DFT results

Task: estimate the r2SCAN+rVV10//rev-vdW-DF2 result for Ir(acac)3* → Ir(acac)2* + acac* on Al-precovered Ir(211) (4.4 Al/nm²) (1.82 nm² cell, acac: acetylacetonate) (remark: the same calculation in rev-vdW-DF2 missed its lab check on clean surfaces' barriers; DFT didn't follow the whole path).
Answer: activation barrier from the adsorbed reactant 1.31 eV and energy of the transition state relative to the gas-phase reactant -2.46 eV

Q: What does RPBE//rev-vdW-DF2 give for elimination of one N(CH3)2 ligand from surface-bound Mo((CH3)3CN)2(N(CH3)2)2, leaving Mo((CH3)3CN)2(N(CH3)2)* and N(CH3)2* on Mo(110) with a 11.4 Si/nm² precoverage (1.75 nm² cell) (remark: the surface itself rearranges; the reactant is unbound in this method, so this means little)?
A: The activation barrier from the adsorbed reactant is 0.59 eV.

Task: estimate the RPBE//rev-vdW-DF2 result for the dissociation step *CHCHCCHCHCHCCH → *CHCCHCHCHCCH + *CH on the (100) facet of Rh.
Answer: activation barrier from the adsorbed reactant 1.20 eV